| Compound | Case | Functional | Remark | Isotropic ¹⁷O hyperfine constant A_iso [MHz] | ¹⁷O anisotropic HFCC A_aniso (A∥ = A_iso + 2A_aniso) [MHz] | Local spin population from Voronoi analysis [electrons] |
|---|---|---|---|---|---|---|
| monoclinic hafnium(IV) oxide | nearest-neighbor Oᵢ–W_Hf pair, charge +1, spin 1/2, about C1 symmetry, nucleus: O with 3 Hf at 2.05 to 2.11 Å, 4.35 Å from the atom with the most spin | DD-PBE0 on HSE06 geometries | this charge is never the stable one | -5.19 | -3.01 | 0.016 |